DFT results

## YScAl2N4 (P2/m)
DFT (PBEsol) results
atomic volume: 10.5 Å³/atom

## KLaSrF$_{6}$ (P3, trigonal)
DFT (r2SCAN) results
remark: doubtful
computed smallest direct gap: 7.359 eV

## CuGaC$_{4}$N$_{4}$ (P-43m, cubic), under uniaxial strain of -0.75% in the [111] direction
DFT (r2SCAN) results
static k value: 3.3

## NiPd$_{4}$Al$_{5}$ (P4/mmm, tetragonal), at the lattice parameters of NiCu$_{4}$Al$_{5}$
LAK results
computed energy band gap: 0.00 eV

## Ca$_{4}$PTe$_{2}$Cl (I4/mmm, tetragonal)
PET-OMAD-S (machine-learned potential) results
remark: without LO-TO splitting
highest phonon wavenumber at q = 0 (without LO–TO splitting): 296 cm⁻¹

## SrRh$_{2}$Ge$_{2}$ (I4/mmm, tetragonal)
DFT (r2SCAN) results
electrical resistivity at 300 K: 15.4 micro-ohm cm

## LaPdP (P-6m2, hexagonal)
PET-OMAD-S (machine-learned potential) results
G$_{VRH}$: 44.09 GPa
Young's modulus (Voigt–Reuss–Hill average): 116.3 GPa
C11: 192.9 GPa
C12: 92.51 GPa
C13: 72.39 GPa
C33: 129.6 GPa

## HgCu4 (I4/m), +2% uniaxial strain along [110]
DFT (r2SCAN) results
remark: without LO-TO splitting
highest phonon wavenumber at q = 0 (without LO–TO splitting): 195 cm⁻¹

## Mg$_{5}$STe$_{4}$ (Imm2, orthorhombic)
DFT (PBEsol) results
remark: without LO-TO splitting
highest phonon wavenumber at q = 0 (without LO–TO splitting): 328 cm⁻¹

## CsBaBr$_{3}$ (R-3c, rhombohedral)
DFT (r2SCAN) results
computed energy band gap: 4.99 eV

## Ta$_{2}$NbVN$_{4}$ (Pmm2, orthorhombic)
DFT (r2SCAN) results
atomic volume: 10.3 Å³/atom

## PSeCl (P3m1)
r2SCAN+D3(BJ) results
remark: without LO-TO splitting
highest phonon wavenumber at q = 0 (without LO–TO splitting): 395 cm⁻¹

## FrKI$_{2}$ (R-3m, rhombohedral), +3% (0001) biaxial strain
vdW-DF-cx results
strain-induced change in total energy: 2.864 meV/atom
mean in-plane stress σ$_{∥}$ (positive = tensile): 0.294 GPa

## La$_{3}$O$_{2}$S (P-3m1, trigonal), at the lattice parameters of La$_{3}$N$_{2}$S
HSE12s results
density of states within about 0.2 eV of the Fermi energy: 0.363 states/eV per atom

## Ti$_{5}$MoAl$_{2}$C$_{4}$ (P3m1, trigonal)
HSE12s results
atomic volume: 12.3 Å³/atom

## anticotunnite Li$_{2}$O, +1.2% (001) biaxial strain
vdW-DF3-opt1 results
strain-induced change in total energy: 1.194 meV/atom
mean in-plane stress σ$_{∥}$ (positive = tensile): 2.121 GPa